Computed values

Task: estimate the SOGGA result for Sr₃Sc₂O₇ (I4/mmm, no. 139) ((001)-plane biaxial strain: +0.75%).
Answer: mean density of states in a window of roughly ±0.4 eV centred on EF 0.894 states/eV per atom, strain-induced change in total energy 1.053 meV per atom and average of the two in-plane principal stresses (tension taken as positive) 1.747 GPa